{"compound": "titanium disilicide", "space_group": "Fddd", "system": "F_i defect, most stable site without zero-point energy, F next to 1 Si and 2 Ti, host Si displaced off the lattice sites", "method": "r²SCAN", "partial charge on fluorine from Bader analysis [e]": -0.94, "QTAIM atomic basin volume of F [Å3]": 8.8}
{"compound": "Ru(0001) (clean surface)", "system": "F atom (bonded to 3 Ru of the surface; one of 2 alike) of the adsorbed product of the step WF5* → WF4* + F* (earlier: WF6 dissociates at its bond to F), surface coverage 0.99 nm⁻²", "method": "r2SCAN on r2SCAN+rVV10 geometries", "remark": "the product may have lower forms", "F Bader charge (ground state) [e]": -0.65, "final-state partial charge on F from Bader analysis, including the charge of the core hole [e]": -0.05, "Bader electron gain ΔN of the adsorbate in response to core ionization (overestimates the transferred charge)": 0.46}
{"compound": "amorphous SiO2 surface at a coverage of 4.1 OH per nm²", "system": "F atom (bonded to Si of the surface) of reacted BF3 (split into BF2 (on O) and F (on Si)), surface coverage 0.69 nm⁻²", "method": "r2SCAN on r2SCAN+rVV10 geometries", "remark": "one small patch, and a learned potential made the glass; the surface is metastable, as it has a lower form; other products may be lower", "F Bader charge (ground state) [e]": -0.85, "final-state partial charge on F from Bader analysis, including the charge of the core hole [e]": -0.03, "Bader electron gain ΔN of the adsorbate in response to core ionization (overestimates the transferred charge)": 0.18}
{"compound": "fluorinated m-HfO2(001) with 7.6 bridging F/nm²", "system": "F atom (bonded to Hf of the surface) of reacted HF (split into F (on Hf) and H (on O)), surface coverage 0.95 nm⁻²", "method": "r2SCAN on r2SCAN+rVV10 geometries", "remark": "one of several forms of this termination; the surface is metastable, as it has a lower form; other products may be lower", "F Bader charge (ground state) [e]": -0.70, "final-state partial charge on F from Bader analysis, including the charge of the core hole [e]": 0.04, "Bader electron gain ΔN of the adsorbate in response to core ionization (overestimates the transferred charge)": 0.26}
{"compound": "β-Si3N4(0001) with 6.0 NH2 and 6.0 NH per nm²", "system": "F atom (bonded to Si; F-Si 1.65 Å; one of 2 alike) of intact adsorbed SiF4, coverage 0.67 per nm²", "method": "r2SCAN on r2SCAN+rVV10 geometries", "F Bader charge (ground state) [e]": -0.85, "final-state partial charge on F from Bader analysis, including the charge of the core hole [e]": -0.02, "Bader electron gain ΔN of the adsorbate in response to core ionization (overestimates the transferred charge)": 0.11}
{"compound": "bare Co(0001)", "system": "F atom (in F5Mo; bonded to Mo, and to Co of the surface; F-Mo 1.94 Å, F-surface Co 2.10 Å; one of 2 alike) of reacted MoF6 (split into F5Mo (on Co) and F (on Co)), coverage 1.19 per nm²", "method": "r2SCAN on r2SCAN+rVV10 geometries", "remark": "other products may be lower", "F Bader charge (ground state) [e]": -0.65, "final-state partial charge on F from Bader analysis, including the charge of the core hole [e]": -0.03, "Bader electron gain ΔN of the adsorbate in response to core ionization (overestimates the transferred charge)": 0.66}
{"compound": "bare a-InGaZnO4 surface", "system": "F atom (bonded to C; F-C 1.35 Å; one of 5 alike) of intact adsorbed hexafluorobutadiene, surface coverage 0.86 nm⁻²", "method": "r2SCAN on r2SCAN+rVV10 geometries", "remark": "one small patch, and a learned potential made the glass; a bond of the surface opens", "F Bader charge (ground state) [e]": -0.65, "final-state partial charge on F from Bader analysis, including the charge of the core hole [e]": 0.07, "Bader electron gain ΔN of the adsorbate in response to core ionization (overestimates the transferred charge)": 0.36, "spread of the F 1s initial-state shifts across like atoms (highest minus lowest) [eV]": 0.58}
{"compound": "CaF2", "space_group": "Fm-3m", "system": "O on F's site next to a vacancy of F, charge 0", "method": "r²SCAN", "q_Bader(F) for one atom 4.2 Å from the defect center [e]": -0.85, "mean Bader charge on 2 F atoms at 5.6 Å from the defect centre [e]": -0.84}